* Sc2IrCo (Fm-3m), (110) surface, 4.4 Å film: PBEsol+SOC N(E) within ~0.2 eV of E_F 0.796 states/eV per atom, largest local magnetic moment (spin contribution) 0.002 μB